DFT results

r²SCAN predicts that GeTe (space group R3m, No. 160) (polar rhombohedral structure, in compression along [10-10], other stresses relaxed) (remark: past the first instability in r2SCAN) has a smallest eigenvalue ρv² of the acoustic tensor under 10% compressive strain of -0.4 GPa, a smallest eigenvalue ρv² of the acoustic tensor under 16% compressive strain of -3.0 GPa and a smallest eigenvalue ρv² of the acoustic tensor under 21% compressive strain of -4.7 GPa. r²SCAN predicts that an In atom (bonded to 5 O; to 6 O without the defect; 2.08 Å from the defect) at an O vacancy with one H 2.7 Å away (charge -1; as H on metal; the missing O was bonded to 3 In and 1 Zn; the metals nearest to the vacant site are In at 1.5 Å, In at 2.1 Å, Zn at 2.2 Å, In at 2.4 Å and In at 3.7 Å) in amorphous In-Zn oxide (In:Zn = 2:1) (remark: such values missed their lab check, which had only other elements; a learned potential made the glass; it may ionize in a larger cell; metals trap two of the electrons, and in HSE06 such forms are almost never as stable as charge +1) has a C_Q(¹¹⁵In) of 158 MHz and a η_Q of 0.53. r2SCAN+rVV10//rev-vdW-DF2 predicts that the reaction chd* → cyclo[CH2CHCHCHCHCH]* + H* on Mo/Si-terminated tetragonal MoSi2(110) (chd: 1,3-cyclohexadiene) (remark: not checked against measurements) has an energy change of the surface reaction, each species adsorbed on its own of 0.45 eV. r2SCAN+rVV10//rev-vdW-DF2 gives SiH3Cl(ads) on Mo3Si(110) with Si termination and a precoverage of 8.9 Si/nm² (A = 1.35 nm²) (remark: the same calculation in rev-vdW-DF2 missed its lab check on clean surfaces; it binds differently on the clean surface) an adsorption energy difference from the bare surface (positive if weaker) of 1.30 eV.